Simulation summary

Q: What does r2SCAN meta-GGA give for ZnHg5Te6 in P31m?
A: The crystallographic density Dx is 7.395 g/cm^3, the mean nearest-neighbour distance is 2.766 Å, the cell length a is 7.941 Å, the c-axis lattice parameter is 7.541 Å and the mean distance between the mercury site and the 4 closest atoms is 2.847 Å.

Q: What does GGA-PBEsol give for BaSc2SnO6 in P4/mmm?
A: The crystallographic density Dx is 5.449 g/cm^3, the mean nearest-neighbour distance is 2.179 Å, the cell length a is 4.079 Å, the c-axis lattice parameter is 8.095 Å and the mean distance between the scandium site and the 6 closest atoms is 2.041 Å.

Q: What does GGA-PBE give for wurtzite CdSe in P63mc, No. 186?
A: The crystallographic density Dx is 5.371 g/cm^3, the mean nearest-neighbour distance is 2.677 Å, the cell length a is 4.374 Å, the c-axis lattice parameter is 7.141 Å and the mean distance between the selenium site and the 4 closest atoms is 2.678 Å.
When CdSe (P63mc) is measured, the density is 5.66 g/cm³ and a = 6.05 Å.

Task: estimate the GGA-PBE result for Co3Fe in P4/mmm, No. 123 (remark: not the ground state).
Answer: crystallographic density Dx 8.873 g/cm^3, mean nearest-neighbour distance 2.476 Å, cell length a 3.515 Å, c-axis lattice parameter 7.049 Å and mean distance between the cobalt site and the 12 closest atoms 2.488 Å

Q: What does r2SCAN meta-GGA give for ZrSi in Cmmm, No. 65?
A: The crystallographic density Dx is 5.418 g/cm^3, the mean nearest-neighbour distance is 2.729 Å, the cell length a is 3.920 Å, the b-axis lattice constant is 4.914 Å, the c-axis lattice parameter is 3.797 Å and the mean distance between the zirconium site and the 12 closest atoms is 2.992 Å.
Measurements on ZrSi (phase not stated) find a density of 5.5 g/cm³.

Q: What does GGA-PBE give for TlPbI3 in Pm-3m?
A: The crystallographic density Dx is 5.149 g/cm^3, the mean nearest-neighbour distance is 3.436 Å, the cell length a is 6.346 Å and the mean distance between the thallium site and the 12 closest atoms is 4.487 Å.
In the lab, TlPbI3 (Cmcm) shows a density of 6.6 g/cm³ (measured density).

Q: What does GGA-PBEsol give for ordered Ta0.5Nb0.5C in P-6, No. 174?
A: The crystallographic density Dx is 10.37 g/cm^3, the mean nearest-neighbour distance is 2.156 Å, the cell length a is 5.242 Å, the c-axis lattice parameter is 6.012 Å and the mean distance between the carbon site and the 5 closest atoms is 2.178 Å.

Task: estimate the GGA-PBE result for Bi3ZnN in Pm-3m.
Answer: crystallographic density Dx 9.605 g/cm^3, mean nearest-neighbour distance 2.686 Å, cell length a 4.961 Å and mean distance between the bismuth site and the 2 closest atoms 2.481 Å

Task: estimate the GGA-PBEsol result for CsKAgBiBr6 in F-43m, No. 216 (+2.25% biaxial strain in the (110) plane).
Answer: crystallographic density Dx 4.537 g/cm^3, mean nearest-neighbour distance 2.990 Å, smallest first-neighbour distance of potassium 3.853 Å, d_max from K to its first coordination shell 4.032 Å and out-of-plane strain normal to (110) -2.305 %

Q: What does PBE+D3(BJ) give for ZrVS3Se in P3m1, No. 156?
A: The crystallographic density Dx is 4.440 g/cm^3, the mean nearest-neighbour distance is 2.478 Å, the cell length a is 3.474 Å, the c-axis lattice parameter is 11.36 Å and the mean distance between the vanadium site and the 6 closest atoms is 2.457 Å.

Q: What does GGA-PBE give for TaNbSi in P3m1, No. 156?
A: The crystallographic density Dx is 9.428 g/cm^3, the mean nearest-neighbour distance is 2.556 Å, the cell length a is 3.358 Å, the c-axis lattice parameter is 5.444 Å and the mean distance between the silicon site and the 6 closest atoms is 2.558 Å.

Task: estimate the GGA-PBEsol result for NbZrTi2Si4 in Pmmm, No. 47.
Answer: crystallographic density Dx 5.304 g/cm^3, mean nearest-neighbour distance 2.597 Å, cell length a 3.632 Å, b-axis lattice constant 4.455 Å, c-axis lattice parameter 7.589 Å and mean distance between the niobium site and the 12 closest atoms 2.847 Å